Simulation summary

With LDA against the same structure relaxed again, we obtain for tetragonal magnesium tantalate (P4$_{2}$/mnm, #136) (compare: structure) a LDA energy relative to the lower-energy structure reported for its trial of 3 meV atom⁻¹. Calculations on tetragonal Pd$_{5}$GaAs (P4/mmm, #123) with DFT (r2SCAN) yield a rigidity modulus of 65 GPa and an elastic modulus (E) of 173 GPa. Calculations on monoclinic CuTeSeCl (P2$_{1}$/c, #14) with r²SCAN+rVV10 yield a V/N of 25.0 Å^3/atom. Calculations on the cubic lithium(100) surface (Fm$\bar{3}$m, #225) with DFT (r2SCAN) yield a H adsorption energy (r2SCAN) of -0.72 eV.